Computed values

[r²SCAN on HSE06 geometries] gallium mononitride, B_{Ga}, charge +1, spin 1/2, about C3v symmetry, nucleus: Ga with 4 N at 1.95 Å, 2.96 Å from the atom with the most spin: ⁶⁹Ga nuclear quadrupole coupling eQV_zz/h = 0.42 MHz, net spin within the atom's Voronoi cell = -0.004 electrons